Simulation summary

With ωB97M-V/SMD//B3LYP-D4 with no outer waters, we obtain for aqueous [Al(NO3)(OH)(H2O)4]⁺ (octahedral, singlet, ligand bound by 1 O; ligand, in any protonation state: nitrate) an Al-O(ligand) bond order (Wiberg) of 0.38, an aluminum–hydroxo Wiberg bond order (WBO) of 0.59, a lowest Al–O(H2O) WBI of 0.34 and a maximum Al–OH₂ Wiberg bond index of 0.36.